PBEsol predicts that Ti₂WMoSi₄ (#25) has a DOS within ~0.2 eV of E_F of 0.424 states/eV per atom.
PBE gives PbRuAs₂ (#160) a DOS within ~0.2 eV of E_F of 0.813 states/eV per atom and a mean magnitude of the group velocity on the Fermi surface of 3.853 10⁵ m/s.
LDA+SOC predicts that ordered BaSi₁.₅Ge₀.₅ (#44) (uniaxial [010] strain of +3%) has a DOS within ~0.2 eV of E_F of 0.329 states/eV per atom.
r2SCAN predicts that In2GaP3 (Imm2) (remark: doubtful: it includes the strain energy of another functional's geometry) has an E_form of -0.40 eV per atom.
rev-vdW-DF2 gives CaAl₂HfO₆ (#123) a hole conductivity effective mass (directional harmonic mean) of 0.817 mₑ.
SevenNet-0 (machine-learned potential) predicts that InGaSeTe (#69) has a minimum optical phonon frequency ω_min at the Γ point (imaginary modes negative) of -38.56 cm^-1.
r2SCAN predicts that Hg4SnGeSe8 (C2) (+2.4% uniaxial strain along [010]) has a calculated energy gap of 0.70 eV.
r2SCAN predicts that tetragonal PbTiO3 (P4mm) (-1% biaxial strain in the (001) plane) has a strain-induced change in total energy of 1.205 meV/atom and a mean biaxial stress (tension positive) of -1.486 GPa.
PBE gives WRuO₄ (#65) (-1.2% biaxial strain parallel to (001)) a calculated energy gap of 0.00 eV.
rSCAN gives aphthitalite (K₃NaS₂O₈) (under biaxial strain of +2.4% in the (101̄0) plane, other dimensions fixed) (remark: doubtful) a hole conductivity effective mass (directional harmonic mean) of 4.812 mₑ.
HSE06 predicts that AlBN2 (P-6m2) (at 0.5 GPa) has a calculated energy gap of 3.57 eV.
MACE-MPA-0 (machine-learned potential) predicts that ScBN₂ (#156) has a minimum optical phonon frequency ω_min at the Γ point (imaginary modes negative) of -111.2 cm^-1.